[MS-PBEl] orthorhombic Mg3RhGa2 [Immm, No. 71]: calculated electronic band gap = 0.00 eV
[AM05] cubic RhNiCuSn [F-43m, No. 216]: volume per atom = 13.7 Å3/atom
[PET-MAD-S 1.6 (machine-learned potential)] Li4NF [R-3m]: volume per atom = 9.9 Å3/atom
[PET-OMat-S (machine-learned potential)] beta-zirconium monosilicide [Cmcm, No. 63], +2.4% strain applied along the [010] axis: lowest ω_opt(Γ) (< 0 if imaginary) = 147.4 cm⁻¹
[Stillinger-Weber (force field)] orthorhombic Hg3ZnS2Te2 [Amm2, No. 38]: volume per atom = 27.6 Å3/atom
[r²SCAN] orthorhombic Ir6Zn3Al2Ga [Immm, No. 71]: lowest ω_opt(Γ) (< 0 if imaginary) = 85.10 cm⁻¹
[HSE06+D3(BJ)] 4Hb-TaS2 [P63/mmc]: average DOS within approximately ±0.4 eV of the Fermi level = 0.406 states/eV per atom
[mBEEF] orthorhombic Sr2Au2ZnSi5 [Amm2, No. 38], +1% strain applied along the [100] axis: average DOS within approximately ±0.2 eV of the Fermi level = 0.358 states/eV per atom, strain energy = 0.422 meV/atom, stress along the uniaxial loading direction (positive for tension) = 0.707 GPa